DFT results

[TaO(C2H4NO2)(OH)3]⁻(aq), distorted octahedral, singlet, ligand bound by 1 O on N and 1 carbonyl O, protonated at amide N; ligand, in any protonation state: acetohydroxamate
functional: B3LYP-D4/C-PCM with no outer waters
bond length from Ta to the ligand's O on N: 2.118 Å
bond length between Ta and the ligand's carbonyl O: 2.326 Å
length of the terminal Ta–oxo bond: 1.788 Å
shortest Ta–OH bond length: 2.003 Å
longest Ta–O(hydroxide) bond length: 2.010 Å

interstitial Sn in amorphous Cu50Zr50, initially placed in the largest voids and relaxed, averaged over sites
functional: r²SCAN
remark: not checked against measurements; a learned potential made the glass
dissolution energy relative to bulk Sn: -0.56 eV

F on O's site in amorphous Ga-Zn oxide (Ga:Zn = 5:1), mean over sites
functional: DD-PBE0
remark: a learned potential made the glass; not checked against measurements
Fermi level, counted upwards from the conduction band minimum, at which the ion takes two electrons and parts into a neutral O vacancy and a distant ion (charge +1): -0.60 eV

the reaction SiBrI* → SiI* + Br* on Si/Ti-terminated C54-TiSi2(131) (axes a < b < c)
functional: harmonic transition-state theory on rev-vdW-DF2
remark: this method missed its lab check on barriers; further bonds break past the saddle
lg(k_rev/s⁻¹) at 300 °C, site-normalised, unit coverages: 7.2